{"compound": "BaNiP", "space_group": "P63/mmc", "method": "DFT (r2SCAN)", "formation energy per atom [eV/atom]": -0.86}
{"compound": "monoclinic LaTiNbO6", "space_group": "C2", "method": "DFT (PBE)", "formation energy per atom [eV/atom]": -3.10}
{"compound": "rhombohedral Li2FeO2", "space_group": "R-3m", "method": "DFT (r2SCAN)", "formation energy per atom [eV/atom]": -1.65}
{"compound": "orthorhombic Be2B2O5", "space_group": "Cmc21", "method": "DFT (r2SCAN)", "formation energy per atom [eV/atom]": -2.69}
{"compound": "tetragonal Tl2MnSiSe4", "space_group": "I-42m", "method": "DFT (r2SCAN)", "formation energy per atom [eV/atom]": -0.66}
{"compound": "triclinic Sr2Sb2O2S3", "space_group": "P-1", "method": "DFT (r2SCAN)", "formation energy per atom [eV/atom]": -1.71}
{"compound": "monoclinic CsPbO(CO3)", "space_group": "Pm", "method": "DFT (r2SCAN)", "formation energy per atom [eV/atom]": -1.49}
{"compound": "trigonal PbSb2O6 (lead metaantimonate)", "space_group": "P-31m", "method": "r2SCANh", "formation energy per atom [eV/atom]": -1.54}
{"compound": "trigonal VO(BO3)", "space_group": "P3m1", "method": "DFT (PBE)", "formation energy per atom [eV/atom]": -2.32}
{"compound": "rhombohedral Li3YCrN3", "space_group": "R-3", "method": "DFT (r2SCAN)", "formation energy per atom [eV/atom]": -0.95}
{"compound": "Ag3SBr", "space_group": "Pm-3m", "method": "r2SCAN+rVV10", "formation energy per atom [eV/atom]": -0.16}
{"compound": "monoclinic Rb2TlLuF6", "space_group": "P21", "method": "hybrid DFT (HSE06)", "formation energy per atom [eV/atom]": -3.17}
{"compound": "tetragonal IrPtCu2", "space_group": "P4/mmm", "method": "DFT (PBE)", "formation energy per atom [eV/atom]": 0.12}
{"compound": "monoclinic YTaO3(TeO3)", "space_group": "P21/m", "method": "DFT (PBE)", "formation energy per atom [eV/atom]": -2.42}
{"compound": "tetragonal Sr3CoO4Cl", "space_group": "P4mm", "method": "r2SCAN+U", "formation energy per atom [eV/atom]": -2.52}
{"compound": "monoclinic SeOBr2 (selenium oxybromide)", "space_group": "C2/c", "method": "r2SCAN+D4", "formation energy per atom [eV/atom]": -0.36, "experimental value": "SeOBr2 (phase not stated): formation enthalpy -140 kJ/mol (298.15 K)"}
{"compound": "triclinic NaAgAs2S4", "space_group": "P1", "method": "DFT (r2SCAN)", "formation energy per atom [eV/atom]": -0.43}
{"compound": "Cs2RbGdI6", "space_group": "R3", "method": "DFT (PBE)", "formation energy per atom [eV/atom]": -1.52}
{"compound": "monoclinic BeHCl", "space_group": "P21/c", "method": "r2SCAN+rVV10", "formation energy per atom [eV/atom]": -0.90}
{"compound": "orthorhombic Sr2AsF", "space_group": "Pmmn", "method": "DFT (r2SCAN)", "formation energy per atom [eV/atom]": -2.26}
{"compound": "monoclinic YNbN2I2", "space_group": "C2/m", "method": "r2SCAN+rVV10", "formation energy per atom [eV/atom]": -1.42}
{"compound": "triclinic Hg3O2", "space_group": "P-1", "method": "DFT (PBEsol)", "formation energy per atom [eV/atom]": -0.28}
{"compound": "tetragonal RbKAu2", "space_group": "I41/amd", "method": "DFT (PBE)", "formation energy per atom [eV/atom]": -0.25}
{"compound": "AgMoF4", "space_group": "I41md", "method": "r2SCAN+U", "formation energy per atom [eV/atom]": -2.21}